DFT results

[PBEsol with spin–orbit coupling] monoclinic Sc6Te2S (C2/m): ρ(300 K) = 71.0 micro-ohm cm
[PBEsol] tetragonal GdPd2Si2 (I4/mmm): ρ(300 K) = 20.0 micro-ohm cm
[PBEsol with spin–orbit coupling] half-Heusler MgCuSn: ρ(300 K) = 5.8 micro-ohm cm
[PBEsol with spin–orbit coupling] ZrTaC2 (R-3m): ρ(300 K) = 16.0 micro-ohm cm
[r²SCAN] cubic La5Ru3Ga2 (I2_13): ρ(300 K) = 240.0 micro-ohm cm
[r²SCAN] orthorhombic TbNiAl2 (Cmcm): ρ(300 K) = 22.0 micro-ohm cm
[PBEsol with spin–orbit coupling] orthorhombic Sc4SbS2 (Cmcm): ρ(300 K) = 72.0 micro-ohm cm
[r²SCAN] orthorhombic SrNiGe (Pnma): ρ(300 K) = 61.0 micro-ohm cm
[r²SCAN] tetragonal Sc2Ni2In (P4/mbm): ρ(300 K) = 30.0 micro-ohm cm
[r²SCAN] monoclinic Sc6SiSe5 (C2/m): ρ(300 K) = 29.0 micro-ohm cm
[PBEsol] rhombohedral UBi (R-3m): ρ(300 K) = 34.0 micro-ohm cm
[r²SCAN] tetragonal YAgSb2 (P4/nmm): ρ(300 K) = 24.0 micro-ohm cm
[r²SCAN] hexagonal WCoP2 (P6_3/mmc): ρ(300 K) = 26.0 micro-ohm cm
[r²SCAN] Ta3Ga2 (P4/mbm): ρ(300 K) = 17.0 micro-ohm cm
[r²SCAN] cubic La4RhIn12 (Im-3m): ρ(300 K) = 30.0 micro-ohm cm
[PBEsol with spin–orbit coupling] orthorhombic LaRhIr (Imma): ρ(300 K) = 66.0 micro-ohm cm
[r²SCAN] tetragonal DyRuAsO (P4/nmm): ρ(300 K) = 28.0 micro-ohm cm
[PBEsol with spin–orbit coupling] CrB-type ThRh: ρ(300 K) = 16.0 micro-ohm cm
[r²SCAN] cubic CuIn2 (Fm-3m): ρ(300 K) = 4.9 micro-ohm cm
[r²SCAN] monoclinic Y4AsP2S (P2/m): ρ(300 K) = 16.0 micro-ohm cm
[PBEsol with spin–orbit coupling] L10 AgAu (P4/mmm): ρ(300 K) = 2.6 micro-ohm cm
[r²SCAN] SrRu2Ge2 (I4/mmm): ρ(300 K) = 28.0 micro-ohm cm
[PBEsol with spin–orbit coupling] tetragonal YAu2Si2 (I4/mmm): ρ(300 K) = 19.0 micro-ohm cm
[r²SCAN] hexagonal BaPd3Ag2 (P6/mmm): ρ(300 K) = 15.0 micro-ohm cm
[r²SCAN] NdRhSi3 (I4mm): ρ(300 K) = 30.0 micro-ohm cm
[r²SCAN] monoclinic Sr3Zn2Ge4 (C2/m): ρ(300 K) = 95.0 micro-ohm cm
[r²SCAN] Hf4AlSnC2 (P-6m2): ρ(300 K) = 17.0 micro-ohm cm
[r²SCAN] orthorhombic Zr3InN (Cmcm): ρ(300 K) = 33.0 micro-ohm cm
[r²SCAN] cubic PtAg7 (Fm-3m): ρ(300 K) = 2.6 micro-ohm cm
[r²SCAN] hexagonal NdCuSi (P6_3/mmc): ρ(300 K) = 46.0 micro-ohm cm
[r²SCAN] NiCu7 (Fm-3m): ρ(300 K) = 2.8 micro-ohm cm
[PBEsol with spin–orbit coupling] tetragonal Nb2AuSn (I4/mmm): ρ(300 K) = 14.0 micro-ohm cm